1. Ti4Mo5Al (P4/mmm): PET-OMat-S (machine-learned potential) elastic constant C44 14.23 GPa, Poisson's ratio (Hill average) 0.422, longitudinal speed of sound in a polycrystal 5.216 km/s, transverse speed of sound in a polycrystal 1.917 km/s, elastic Debye temperature 258.2 K
2. PbSi8C (R3m): DFT (PBEsol) elastic constant C44 27.22 GPa, Poisson's ratio (Hill average) 0.319, longitudinal speed of sound in a polycrystal 5.856 km/s, transverse speed of sound in a polycrystal 3.021 km/s, elastic Debye temperature 374.2 K
3. LaCoGeN (P4/nmm): MACE-MPA-0 (machine-learned potential) elastic constant C44 62.50 GPa, Poisson's ratio (Hill average) 0.306, longitudinal speed of sound in a polycrystal 4.997 km/s, transverse speed of sound in a polycrystal 2.644 km/s, elastic Debye temperature 349.6 K
4. ZnMnF6 (P312): MACE-MPA-0 (machine-learned potential) elastic constant C44 39.17 GPa, Poisson's ratio (Hill average) 0.272, longitudinal speed of sound in a polycrystal 5.090 km/s, transverse speed of sound in a polycrystal 2.849 km/s, elastic Debye temperature 411.3 K
5. Zr4Ta4TeSe3 (I4mm): r²SCAN+D3(BJ) elastic constant C44 34.03 GPa, Poisson's ratio (Hill average) 0.223, longitudinal speed of sound in a polycrystal 3.861 km/s, transverse speed of sound in a polycrystal 2.306 km/s, elastic Debye temperature 276.3 K
6. TaV4W5 (P4/mmm): PET-MAD-S 1.6 (machine-learned potential) elastic constant C44 67.64 GPa, Poisson's ratio (Hill average) 0.339, longitudinal speed of sound in a polycrystal 4.622 km/s, transverse speed of sound in a polycrystal 2.281 km/s, elastic Debye temperature 308.7 K
7. AgInSTe (R3m): PET-OMat-S (machine-learned potential) elastic constant C44 10.15 GPa, Poisson's ratio (Hill average) 0.411, longitudinal speed of sound in a polycrystal 3.175 km/s, transverse speed of sound in a polycrystal 1.234 km/s, elastic Debye temperature 133.4 K
8. K3OsS4 (I4/mmm): MACE-MPA-0 (machine-learned potential) (remark: doubtful: it relaxed to a cell whose proportions differ from the given one's by over 8%) elastic constant C44 4.88 GPa, Poisson's ratio (Hill average) 0.310, longitudinal speed of sound in a polycrystal 3.416 km/s, transverse speed of sound in a polycrystal 1.791 km/s, elastic Debye temperature 188.8 K
9. SrCoCuZn (R3m): PET-OMat-S (machine-learned potential) (remark: doubtful: the cell is unstable against strain in DFT) elastic constant C44 12.24 GPa, Poisson's ratio (Hill average) 0.301, longitudinal speed of sound in a polycrystal 3.945 km/s, transverse speed of sound in a polycrystal 2.103 km/s, elastic Debye temperature 257.0 K
10. TaCo3Al2 (P4/mmm): MACE-MPA-0 (machine-learned potential) elastic constant C44 93.77 GPa, Poisson's ratio (Hill average) 0.304, longitudinal speed of sound in a polycrystal 5.876 km/s, transverse speed of sound in a polycrystal 3.118 km/s, elastic Debye temperature 446.6 K
11. Ti3Co4 (I4/mmm): PET-OMat-S (machine-learned potential) elastic constant C44 69.88 GPa, Poisson's ratio (Hill average) 0.308, longitudinal speed of sound in a polycrystal 5.790 km/s, transverse speed of sound in a polycrystal 3.050 km/s, elastic Debye temperature 431.3 K
12. Sc4IrCoPd2 (R-3m): MACE-MPA-0 (machine-learned potential) elastic constant C44 41.83 GPa, Poisson's ratio (Hill average) 0.340, longitudinal speed of sound in a polycrystal 4.786 km/s, transverse speed of sound in a polycrystal 2.357 km/s, elastic Debye temperature 306.4 K
13. WPt4Ir3 (I4/mmm): PET-OMat-S (machine-learned potential) elastic constant C44 152.3 GPa, Poisson's ratio (Hill average) 0.320, longitudinal speed of sound in a polycrystal 4.568 km/s, transverse speed of sound in a polycrystal 2.349 km/s, elastic Debye temperature 316.1 K
14. Zr3Ni4 (I4/mmm): EAM (force field) (remark: doubtful: it relaxed to a cell whose proportions differ from the given one's by over 8%) elastic constant C44 68.81 GPa, Poisson's ratio (Hill average) 0.328, longitudinal speed of sound in a polycrystal 4.939 km/s, transverse speed of sound in a polycrystal 2.501 km/s, elastic Debye temperature 338.4 K
15. Sn5SiN8 (R-3m): PET-OMat-S (machine-learned potential) elastic constant C44 88.37 GPa, Poisson's ratio (Hill average) 0.244, Vickers hardness (empirical estimate) 15.70 GPa, longitudinal speed of sound in a polycrystal 6.698 km/s, transverse speed of sound in a polycrystal 3.897 km/s, elastic Debye temperature 551.5 K
16. Hf4Ru2NiGa (R-3m): SevenNet-0 (machine-learned potential) elastic constant C44 21.78 GPa, Poisson's ratio (Hill average) 0.429, longitudinal speed of sound in a polycrystal 3.673 km/s, transverse speed of sound in a polycrystal 1.296 km/s, elastic Debye temperature 169.3 K